crystal & symmetry & method & result \\
\hline
CrNi$_{6}$Ir & #139 & r2SCAN & mean net atomic charge of Cr from Bader analysis 0.98 e; mean net atomic charge of Ni from Bader analysis -0.02 e; mean net atomic charge of Ir from Bader analysis -0.85 e \\
TiVSnC & #164 & r2SCAN & mean net atomic charge of Ti from Bader analysis 1.49 e; mean net atomic charge of V from Bader analysis 1.23 e; mean net atomic charge of Sn from Bader analysis -0.75 e; mean net atomic charge of C from Bader analysis -1.97 e \\
TaMn$_{3}$Rh$_{4}$ & #123 & r2SCAN & mean net atomic charge of Ta from Bader analysis 1.49 e; mean net atomic charge of Mn from Bader analysis 0.79 e; mean net atomic charge of Rh from Bader analysis -0.97 e \\
La$_{10}$Sb$_{3}$Te$_{3}$ & #189 & r2SCAN+rVV10 & mean net atomic charge of La from Bader analysis 1.00 e; mean net atomic charge of Sb from Bader analysis -1.76 e; mean net atomic charge of Te from Bader analysis -1.50 e \\
CaMgPtIn & #38 & r2SCAN & mean net atomic charge of Ca from Bader analysis 1.37 e; mean net atomic charge of Mg from Bader analysis 1.42 e; mean net atomic charge of Pt from Bader analysis -2.36 e; mean net atomic charge of In from Bader analysis -0.42 e \\
Bi$_{2}$ZrF$_{11}$ & #72 & r2SCAN & mean net atomic charge of Bi from Bader analysis 2.49 e; mean net atomic charge of Zr from Bader analysis 2.93 e; mean net atomic charge of F from Bader analysis -0.72 e \\
YMgPt$_{4}$Si$_{2}$ & #38 & r2SCAN & mean net atomic charge of Y from Bader analysis 1.79 e; mean net atomic charge of Mg from Bader analysis 1.66 e; mean net atomic charge of Pt from Bader analysis -1.29 e; mean net atomic charge of Si from Bader analysis 0.85 e \\
SrIn$_{5}$Ga & #123 & r2SCAN & mean net atomic charge of Sr from Bader analysis 1.28 e; mean net atomic charge of In from Bader analysis -0.19 e; mean net atomic charge of Ga from Bader analysis -0.31 e \\
LaMg2Rh2 & I4/mmm & r2SCAN & mean net atomic charge of La from Bader analysis 1.52 e; mean net atomic charge of Mg from Bader analysis 1.46 e; mean net atomic charge of Rh from Bader analysis -2.22 e \\
Na$_{2}$Nb$_{4}$O$_{11}$ & #167 & r2SCAN & mean net atomic charge of Na from Bader analysis 0.91 e; mean net atomic charge of Nb from Bader analysis 2.92 e; mean net atomic charge of O from Bader analysis -1.23 e \\
La$_{4}$Rh$_{12}$B$_{3}$As & #229 & r2SCAN & mean net atomic charge of La from Bader analysis 1.54 e; mean net atomic charge of Rh from Bader analysis -0.49 e; mean net atomic charge of B from Bader analysis -0.03 e; mean net atomic charge of As from Bader analysis -0.16 e \\
TaCoNiRh & #47 & r2SCAN & mean net atomic charge of Ta from Bader analysis 1.41 e; mean net atomic charge of Co from Bader analysis -0.23 e; mean net atomic charge of Ni from Bader analysis -0.35 e; mean net atomic charge of Rh from Bader analysis -0.83 e \\
BaPdGa & #57 & r2SCAN & mean net atomic charge of Ba from Bader analysis 1.10 e; mean net atomic charge of Pd from Bader analysis -1.00 e; mean net atomic charge of Ga from Bader analysis -0.09 e \\
KBaGaF$_{6}$ & #149 & r2SCAN & mean net atomic charge of K from Bader analysis 0.89 e; mean net atomic charge of Ba from Bader analysis 1.76 e; mean net atomic charge of Ga from Bader analysis 2.19 e; mean net atomic charge of F from Bader analysis -0.81 e \\
CrCoIr$_{2}$ & #63 & r2SCAN & mean net atomic charge of Cr from Bader analysis 1.03 e; mean net atomic charge of Co from Bader analysis 0.36 e; mean net atomic charge of Ir from Bader analysis -0.70 e \\
Ti5NbBi2 & P-4m2 & r2SCAN & mean net atomic charge of Ti from Bader analysis 0.68 e; mean net atomic charge of Nb from Bader analysis -0.40 e; mean net atomic charge of Bi from Bader analysis -1.49 e \\
C6H2ClLi2N9 & P1 & r2SCAN+rVV10 & mean net atomic charge of Li from Bader analysis 0.90 e; mean net atomic charge of C from Bader analysis 1.66 e; mean net atomic charge of N from Bader analysis -1.31 e; mean net atomic charge of H from Bader analysis 0.45 e; mean net atomic charge of Cl from Bader analysis -0.87 e \\
Pd$_{3}$InAl & #11 & r2SCAN & mean net atomic charge of Pd from Bader analysis -0.84 e; mean net atomic charge of In from Bader analysis 0.71 e; mean net atomic charge of Al from Bader analysis 1.81 e \\
Nb$_{3}$S$_{4}$ & #164 & r2SCAN+rVV10 & mean net atomic charge of Nb from Bader analysis 1.41 e; mean net atomic charge of S from Bader analysis -1.06 e \\
ordered Sr$_{0.5}$Ca$_{0.5}$CdPb & #156 & r2SCAN & mean net atomic charge of Sr from Bader analysis 1.35 e; mean net atomic charge of Ca from Bader analysis 1.38 e; mean net atomic charge of Cd from Bader analysis -0.31 e; mean net atomic charge of Pb from Bader analysis -1.05 e \\
MgPtAsO₆ & P-31c & r2SCAN & mean net atomic charge of Mg from Bader analysis 1.78 e; mean net atomic charge of Pt from Bader analysis 1.80 e; mean net atomic charge of As from Bader analysis 2.85 e; mean net atomic charge of O from Bader analysis -1.07 e \\
BaPd$_{2}$Si & #62 & r2SCAN & mean net atomic charge of Ba from Bader analysis 1.30 e; mean net atomic charge of Pd from Bader analysis -0.91 e; mean net atomic charge of Si from Bader analysis 0.52 e \\
YSc$_{6}$Hf$_{2}$ & #187 & r2SCAN & mean net atomic charge of Sc from Bader analysis 0.54 e; mean net atomic charge of Hf from Bader analysis -1.36 e \\
Zr$_{15}$VO$_{32}$ & #1 & r2SCAN+U & mean net atomic charge of Zr from Bader analysis 2.68 e; mean net atomic charge of V from Bader analysis 2.22 e; mean net atomic charge of O from Bader analysis -1.33 e \\
C$_{14}$H$_{21}$NO & #4 & r2SCAN+rVV10 & mean net atomic charge of C from Bader analysis 0.15 e; mean net atomic charge of H from Bader analysis 0.01 e; mean net atomic charge of O from Bader analysis -1.21 e; mean net atomic charge of N from Bader analysis -1.06 e \\
KAgZnSe$_{2}$ & #67 & r2SCAN+rVV10 & mean net atomic charge of K from Bader analysis 0.84 e; mean net atomic charge of Ag from Bader analysis 0.19 e; mean net atomic charge of Zn from Bader analysis 0.79 e; mean net atomic charge of Se from Bader analysis -0.91 e \\
Nb$_{2}$Ru$_{3}$Zn & #65 & r2SCAN & mean net atomic charge of Nb from Bader analysis 1.29 e; mean net atomic charge of Ru from Bader analysis -0.93 e; mean net atomic charge of Zn from Bader analysis 0.23 e \\
TlYbS$_{2}$ & #166 & r2SCAN & mean net atomic charge of Tl from Bader analysis 0.63 e; mean net atomic charge of Yb from Bader analysis 1.84 e; mean net atomic charge of S from Bader analysis -1.23 e \\
MoFeIr$_{6}$ & #123 & r2SCAN & mean net atomic charge of Mo from Bader analysis 1.26 e; mean net atomic charge of Fe from Bader analysis 0.93 e; mean net atomic charge of Ir from Bader analysis -0.36 e \\
Sr$_{5}$SbP$_{2}$ & #140 & r2SCAN+rVV10 & mean net atomic charge of Sr from Bader analysis 1.31 e; mean net atomic charge of Sb from Bader analysis -2.12 e; mean net atomic charge of P from Bader analysis -2.04 e \\
Cs$_{3}$Eu$_{2}$Cl$_{7}$ & #139 & r2SCAN+rVV10 & mean net atomic charge of Cs from Bader analysis 0.88 e; mean net atomic charge of Eu from Bader analysis 1.56 e; mean net atomic charge of Cl from Bader analysis -0.83 e \\
Y2HfN3 & P-3m1 & r2SCAN & mean net atomic charge of Y from Bader analysis 1.86 e; mean net atomic charge of Hf from Bader analysis 2.22 e; mean net atomic charge of N from Bader analysis -1.98 e \\